DFT results

The reaction [C4H9S]* + AlHMe2 → Me* + [C4H9S]AlHMe (AlHMe2 = hydridodimethylaluminium) at a full inhibitor layer of butanethiol (bound by BuSH → C4H9S* + ½ H2; 5.6 per nm²) on bare TiN(100) (1.78 nm² cell) was studied in rev-vdW-DF2//r2SCAN+rVV10 (remark: not checked against measurements; other bonds change too; the reference layer relaxed to a lower form; the top may be a constrained point on the way into the layer), where its ΔE$_{TS}$ (vs. separated reactants) equals 0.97 eV. Within transition-state theory on r2SCAN+rVV10, the reaction [C4H9S]* + MoOCl4 → Cl* + [C4H9S]MoOCl3* at a full inhibitor layer of butanethiol (bound by BuSH → C4H9S* + ½ H2; 6.1 per nm²) on clean W(110) (10 Pa gas pressure, 1.48 nm² cell) (remark: not checked against measurements; each molecule is taken to wait as the bound ion; from a constrained structure, not a true saddle; the adsorbed precursor is ionized, so this holds only at about one per cell; the product can fall back, so it assumes a further step that takes 1 s; the top may be a constrained point on the way into the layer; with estimated vibrations) is found to have a log10 of the site-normalized net reaction rate in s⁻¹ at 250 °C, with competing channels neglected of -15.8, a log10 of the site-normalized net reaction rate in s⁻¹ at 400 °C, with competing channels neglected of -9.8 and a log10 of the site-normalized net reaction rate in s⁻¹ at 550 °C, with competing channels neglected of -8.8.